DFT results

BeO$_2$ (beryllium peroxide) (space group #205)
functional: MACE-MPA-0 (machine-learned potential)
enthalpy of formation: -1.34 eV per atom